Simulation summary

| Formula | Space group | Functional | Result | experiment |
|---|---|---|---|---|
| RbGdIn$_{2}$I$_{6}$ | No. 146 | MACE-MPA-0 (machine-learned potential) | C$_{44}$ 3.42 GPa; VRH Poisson's ratio 0.394; polycrystalline P-wave velocity 1.641 km/s; polycrystalline shear wave velocity 0.687 km/s; θ$_{D}$ from the mean sound velocity 62.43 K | - |
| Y5AlSb6 | R3 | MACE-MPA-0 (machine-learned potential) | C$_{44}$ 13.21 GPa; VRH Poisson's ratio 0.346; polycrystalline P-wave velocity 3.926 km/s; polycrystalline shear wave velocity 1.907 km/s; θ$_{D}$ from the mean sound velocity 193.4 K | - |
| Mg$_{3}$Ir$_{2}$RuIn$_{3}$ | No. 189 | SevenNet-l3i5 (machine-learned potential) | C$_{44}$ 28.76 GPa; VRH Poisson's ratio 0.364; polycrystalline P-wave velocity 4.099 km/s; polycrystalline shear wave velocity 1.897 km/s; θ$_{D}$ from the mean sound velocity 243.8 K | - |
| CsNaHgSe$_{2}$ | No. 119 | PET-OMat-S (machine-learned potential) | C$_{44}$ 6.01 GPa; VRH Poisson's ratio 0.279; polycrystalline P-wave velocity 2.334 km/s; polycrystalline shear wave velocity 1.292 km/s; θ$_{D}$ from the mean sound velocity 134.7 K | - |
| CaIn2P2 | R-3m | PET-OMAD-S (machine-learned potential) | C$_{44}$ 28.85 GPa; VRH Poisson's ratio 0.250; polycrystalline P-wave velocity 4.714 km/s; polycrystalline shear wave velocity 2.722 km/s; θ$_{D}$ from the mean sound velocity 311.0 K | - |
| In$_{3}$Ga$_{2}$As$_{2}$Sb$_{3}$ | No. 160 | PBEsol | C$_{44}$ 22.95 GPa; VRH Poisson's ratio 0.286; Vickers hardness (empirical model) 3.799 GPa; polycrystalline P-wave velocity 3.873 km/s; polycrystalline shear wave velocity 2.119 km/s; θ$_{D}$ from the mean sound velocity 227.4 K | - |
| HfGeS$_{4}$ | No. 88 | SevenNet-l3i5 (machine-learned potential) | C$_{44}$ 26.92 GPa; VRH Poisson's ratio 0.351; polycrystalline P-wave velocity 5.040 km/s; polycrystalline shear wave velocity 2.413 km/s; θ$_{D}$ from the mean sound velocity 299.0 K | - |
| Cd$_{4}$SSe$_{2}$Te | No. 115 | PET-OMAD-S (machine-learned potential) | C$_{44}$ 21.29 GPa; VRH Poisson's ratio 0.364; polycrystalline P-wave velocity 3.556 km/s; polycrystalline shear wave velocity 1.646 km/s; θ$_{D}$ from the mean sound velocity 180.4 K | - |
| Hf2TiRh3 | P4/mmm | PET-OMat-S (machine-learned potential) | C$_{44}$ 48.71 GPa; VRH Poisson's ratio 0.392; polycrystalline P-wave velocity 4.434 km/s; polycrystalline shear wave velocity 1.872 km/s; θ$_{D}$ from the mean sound velocity 247.2 K | - |
| NiAlAs | No. 216 | HSE06 | C$_{44}$ 62.40 GPa; VRH Poisson's ratio 0.341; polycrystalline P-wave velocity 5.660 km/s; polycrystalline shear wave velocity 2.781 km/s; θ$_{D}$ from the mean sound velocity 380.1 K | - |
| cadmium aluminum oxide | No. 111 | SevenNet-l3i5 (machine-learned potential) | C$_{44}$ 34.80 GPa; VRH Poisson's ratio 0.325 | - |
| In$_{2}$S$_{2}$Se | No. 109 | PBEsol | C$_{44}$ 11.66 GPa; VRH Poisson's ratio 0.250; polycrystalline P-wave velocity 2.797 km/s; polycrystalline shear wave velocity 1.615 km/s; θ$_{D}$ from the mean sound velocity 170.9 K | - |
| Ga5AlN2As4 | P3m1 | PET-OMat-S (machine-learned potential) | C$_{44}$ 35.96 GPa; VRH Poisson's ratio 0.298; Vickers hardness (empirical model) 5.159 GPa; polycrystalline P-wave velocity 4.886 km/s; polycrystalline shear wave velocity 2.619 km/s; θ$_{D}$ from the mean sound velocity 323.3 K | - |
| Sc$_{2}$AlN$_{3}$ | No. 164 | PET-MAD-S 1.6 (machine-learned potential) | C$_{44}$ 156.4 GPa; VRH Poisson's ratio 0.195; polycrystalline P-wave velocity 10.05 km/s; polycrystalline shear wave velocity 6.183 km/s; θ$_{D}$ from the mean sound velocity 934.8 K | - |
| LaTaGe | No. 129 | PET-OMat-S (machine-learned potential) | C$_{44}$ 15.54 GPa; VRH Poisson's ratio 0.335 | - |
| SrAg$_{2}$Se$_{2}$ | No. 164 | PET-OMAD-S (machine-learned potential) | C$_{44}$ 9.99 GPa; VRH Poisson's ratio 0.367; polycrystalline P-wave velocity 3.380 km/s; polycrystalline shear wave velocity 1.550 km/s; θ$_{D}$ from the mean sound velocity 181.0 K | - |
| Cs2ThBr6 | P-3m1, trigonal | PBEsol | C$_{44}$ 3.26 GPa; max. Γ phonon freq. (computed cell) 186.2 cm-1; VRH Poisson's ratio 0.305; polycrystalline P-wave velocity 1.975 km/s; polycrystalline shear wave velocity 1.046 km/s; θ$_{D}$ from the mean sound velocity 103.8 K | - |
| V$_{2}$PtGa | No. 123 | MACE-MPA-0 (machine-learned potential) | C$_{44}$ 96.95 GPa; VRH Poisson's ratio 0.338 | - |
| MgHgSn$_{2}$P$_{4}$ | No. 82 | MACE-MPA-0 (machine-learned potential) | C$_{44}$ 25.03 GPa; VRH Poisson's ratio 0.364; polycrystalline P-wave velocity 4.413 km/s; polycrystalline shear wave velocity 2.041 km/s; θ$_{D}$ from the mean sound velocity 232.3 K | - |
| chalcopyrite CuInS2 | I-42d | PET-OMAD-S (machine-learned potential) | C$_{44}$ 34.74 GPa; VRH Poisson's ratio 0.360; polycrystalline P-wave velocity 4.594 km/s; polycrystalline shear wave velocity 2.147 km/s; θ$_{D}$ from the mean sound velocity 261.9 K | Debye temperature 264 K (bulk) |
| LiYPdGe | No. 216 | PBEsol | C$_{44}$ 56.60 GPa; VRH Poisson's ratio 0.308; polycrystalline P-wave velocity 4.753 km/s; polycrystalline shear wave velocity 2.503 km/s; θ$_{D}$ from the mean sound velocity 326.1 K | - |
| ordered MgSe$_{0.8}$Te$_{0.2}$ | No. 160 | PET-OMat-S (machine-learned potential) | C$_{44}$ 12.21 GPa; VRH Poisson's ratio 0.344; polycrystalline P-wave velocity 4.292 km/s; polycrystalline shear wave velocity 2.095 km/s; θ$_{D}$ from the mean sound velocity 229.7 K | - |
| FeAu3 | I4/mmm | SevenNet-l3i5 (machine-learned potential) | C$_{44}$ 47.18 GPa; VRH Poisson's ratio 0.408; polycrystalline P-wave velocity 3.366 km/s; polycrystalline shear wave velocity 1.325 km/s; θ$_{D}$ from the mean sound velocity 175.5 K | - |
| ordered PdIn$_{0.5}$Al$_{0.5}$ | No. 225 | PBEsol | C$_{44}$ 45.36 GPa; free-carrier plasma energy averaged over all directions 8.046 eV; bulk resistivity × MFP, directional mean 8.459 10⁻¹⁶ Ω m²; VRH Poisson's ratio 0.407; polycrystalline P-wave velocity 4.557 km/s; polycrystalline shear wave velocity 1.806 km/s | - |
| Rh$_{2}$PdAl | No. 123 | MACE-MPA-0 (machine-learned potential) | C$_{44}$ 106.2 GPa; VRH Poisson's ratio 0.336; polycrystalline P-wave velocity 5.338 km/s; polycrystalline shear wave velocity 2.651 km/s; θ$_{D}$ from the mean sound velocity 364.5 K | - |
| MoCuAl$_{4}$ | No. 139 | PET-MAD-S 1.6 (machine-learned potential) | C$_{44}$ 60.41 GPa; VRH Poisson's ratio 0.259; polycrystalline P-wave velocity 6.229 km/s; polycrystalline shear wave velocity 3.551 km/s; θ$_{D}$ from the mean sound velocity 452.7 K | - |
| Ir$_{2}$CuAl | No. 225 | PBEsol | C$_{44}$ 158.9 GPa; VRH Poisson's ratio 0.312; polycrystalline P-wave velocity 5.154 km/s; polycrystalline shear wave velocity 2.693 km/s; θ$_{D}$ from the mean sound velocity 380.9 K | - |
| In3BiTe4 | I4/mmm | PET-OMat-S (machine-learned potential) | C$_{44}$ 9.67 GPa; VRH Poisson's ratio 0.318; polycrystalline P-wave velocity 2.768 km/s; polycrystalline shear wave velocity 1.431 km/s; θ$_{D}$ from the mean sound velocity 149.0 K | - |
| MgAgIn | No. 216 | LDA | C$_{44}$ 20.22 GPa; VRH Poisson's ratio 0.371; polycrystalline P-wave velocity 3.807 km/s; polycrystalline shear wave velocity 1.725 km/s; θ$_{D}$ from the mean sound velocity 208.4 K | - |
| MgTiGa6 | P4/mmm | MACE-MPA-0 (machine-learned potential) | C$_{44}$ 17.58 GPa; VRH Poisson's ratio 0.375; polycrystalline P-wave velocity 4.062 km/s; polycrystalline shear wave velocity 1.819 km/s; θ$_{D}$ from the mean sound velocity 237.7 K | - |
| VMo | Pm-3m | PBEsol | C$_{44}$ 53.06 GPa; VRH Poisson's ratio 0.360; polycrystalline P-wave velocity 6.288 km/s; polycrystalline shear wave velocity 2.944 km/s; θ$_{D}$ from the mean sound velocity 409.8 K | - |
| ZrW$_{2}$AlC$_{2}$ | No. 194 | PET-OMAD-S (machine-learned potential) | C$_{44}$ 163.1 GPa; VRH Poisson's ratio 0.250; polycrystalline P-wave velocity 5.945 km/s; polycrystalline shear wave velocity 3.431 km/s; θ$_{D}$ from the mean sound velocity 484.3 K | - |